{"compound": "GaP", "space_group": "F-43m, cubic", "system": "lattice P atom given an initial recoil energy, PKA coordinated by 4 Ga, 144-atom supercell, 0 K, recoil about 3° off [110] and 33° from the direction to a bonded neighbor, impact parameter 0.2 Å with the P atom 3.9 Å ahead, single trajectory, PKA energy 15.7 eV", "method": "HSE06 on r2SCAN geometries", "remark": "not checked against measurements", "potential energy over the perfect crystal's (at the trajectory's highest frame) [eV]": 13.44}
{"compound": "Sb2Te3", "system": "lattice Sb atom given an initial recoil energy, tetradymite structure, primary knock-on atom coordinated by 6 Te, 140-atom simulation cell at 0 K with the r2SCAN+rVV10 lattice, recoil roughly antiparallel to one bond (about 3° off), 3° from the nearest bond direction, 127° from [0001], straight-line path passing 0.2 Å from the Te atom 3.2 Å ahead, single 22.6 eV recoil event", "method": "RPBE on r2SCAN geometries", "remark": "not checked against measurements", "potential energy over the perfect crystal's (at the trajectory's highest frame) [eV]": 12.46}
{"compound": "SiC", "space_group": "P63mc, hexagonal", "system": "lattice C atom given an initial recoil energy, 4H polytype, single trajectory of a 32.6 eV PKA on one of the inequivalent sites, coordinated by 4 Si, 192-atom supercell at 0 K, recoil direction about 3° from [10-10] and 59° from the direction to a bonded neighbor, impact parameter 0.7 Å with the Si atom 3.5 Å ahead", "method": "r²SCAN", "remark": "not checked against measurements", "potential energy over the perfect crystal's (at the trajectory's highest frame) [eV]": 26.20}
{"compound": "BN", "system": "lattice N atom given an initial recoil energy, hexagonal BN structure, bonded to 3 B, 192-atom cell at 0 K, at r2SCAN+rVV10's lattice, kicked about 3° off [10-10], 57° from pointing at a bonded neighbour, on a line that passes 0.1 Å from the B atom 2.9 Å ahead, one trajectory after a recoil of 32.6 eV", "method": "PBEsol on r2SCAN geometries", "remark": "not checked against measurements", "potential energy over the perfect crystal's (at the trajectory's highest frame) [eV]": 23.95}
{"compound": "Si2N2O", "system": "lattice N atom given an initial recoil energy, sinoite-type, a > b > c, coordinated by 3 Si, 200-atom cell, T = 0 K, initial velocity along [0.24 -0.08 -1], 35° from a bond vector toward a neighbor, aimed to miss the Si atom 1.4 Å ahead by 1.0 Å, one run at a recoil energy of 20.6 eV", "method": "r²SCAN", "remark": "not checked against measurements", "potential energy over the perfect crystal's (at the trajectory's highest frame) [eV]": 17.17}
{"compound": "InP", "space_group": "F-43m, cubic", "system": "lattice P atom given an initial recoil energy, PKA coordinated by 4 In, 144-atom supercell, 0 K, recoil direction [-0.2 -1 -0.57], 29° from the direction to a bonded neighbor, impact parameter 1.2 Å with the In atom 2.2 Å ahead, single trajectory, PKA energy 14.3 eV", "method": "r2SCAN molecular dynamics", "potential energy over the perfect crystal's (at 433.84 fs) [eV]": 9.52, "potential energy over the perfect crystal's (at 652.87 fs) [eV]": 8.72}
{"compound": "AlSb", "space_group": "F-43m, cubic", "system": "lattice Al atom given an initial recoil energy, 7.57 eV PKA bonded to 4 Sb, 144-atom supercell, 0 K, recoil along [0.34 0.92 -1], 49° from the direction to a bonded neighbor, impact parameter 1.1 Å relative to the Al atom 4.2 Å ahead, single trajectory", "method": "PBEsol on r2SCAN geometries", "remark": "not checked against measurements", "potential energy over the perfect crystal's (at the trajectory's highest frame) [eV]": 5.53}